At the PBEsol level, InScN2 (P-4m2, #115) shows a hole mass (harmonic mean over directions) of 1.117 m_e, a shear modulus (Hill average) of 44.19 GPa, a Young's modulus (Hill average) of 120.0 GPa, an elastic constant C11 of 232.0 GPa and an elastic constant C12 of 75.98 GPa.

According to rev-vdW-DF2, SrS (Fm-3m, #225) (on the lattice of BaS) has a hole mass (harmonic mean over directions) of 0.574 m_e.

At the GLLB-SC level, InAl2BN4 (P-42m, #111) (+2% uniaxial strain along [001]) shows a hole mass (harmonic mean over directions) of 0.617 m_e.

According to r2SCAN, BN (Fmm2, #42) (at 1 GPa) has a hole mass (harmonic mean over directions) of 0.931 m_e.

According to PBEsol, Si2As2O (Cmc2_1, #36) has a hole mass (harmonic mean over directions) of 0.601 m_e, a shear modulus (Hill average) of 29.86 GPa, a Young's modulus (Hill average) of 68.32 GPa, a Poisson's ratio (Hill average) of 0.144 and a longitudinal speed of sound in a polycrystal of 4.385 km/s.

At the PBEsol level, GaP shows a hole mass (harmonic mean over directions) of 0.207 m_e. Measurements on GaP (F-43m) find a hole mass of 0.5 m_e (zincblende, 300 K).

According to PBEsol, InCl (Fm-3m) has a hole mass (harmonic mean over directions) of 0.271 m_e.

According to PBEsol, Al3P2Sb (I-4m2, #119) (remark: doubtful) has a hole mass (harmonic mean over directions) of 0.271 m_e.